First-principles data

When Bi incorporated on the Zr sublattice (Bi$_\text{Zr}$) in H$_4$TiZr (C2/m) (sublattice concentration 1/4) is calculated with DFT (PBEsol), the energy of substitution is 4.4 eV.
When manganese disulphide(001) surface (Pa-3) (5.4 Å thick film) is calculated with DFT (PBEsol), the max. atomic spin moment m$_s$ is 2.856 Bohr magnetons.
We ran PBE+D4 on a sheet of Bi2Te2Se (R-3m) (2 layers) and found that its average electron effective mass is 0.08 m_e.
We ran DFT (PBE) on CdPbSeTe (R3m) (remark: doubtful: it includes the strain energy of another functional's geometry) and found that its E$_{form}$ is -0.4 eV per atom.
When As$_3$In$_4$P (P-43m) is calculated with GFN1-xTB (tight binding), the cell volume per atom is 28 Å³ per atom.
When a neutral Mo monovacancy (V$_\text{Mo}$) in MoPt$_2$Si$_3$ (Pmc2$_1$) (pure-element reservoirs, 24-atom supercell) is calculated with SevenNet-l3i5 (machine-learned potential), the formation energy E$_f$ is 1.6 eV.
When Li$_3$PSSe$_3$ (Cm) is calculated with DFT-LDA, the mean nearest-neighbour (NN) separation for sulfur is 2.046 Å and the mean nearest-neighbour (NN) separation for selenium is 2.206 Å.
We ran DFT (PBEsol) on a neutral Nb monovacancy (V$_\text{Nb}$) in Al$_6$NbTa (Cmmm) (32-atom simulation cell, -0.75% equibiaxial strain parallel to (010), a {001} plane of the underlying tetragonal lattice) and found that its mean outward relaxation of the nearest neighbours around the defect is -0.021 Å and its max. displacement of host atoms is 0.128 Å.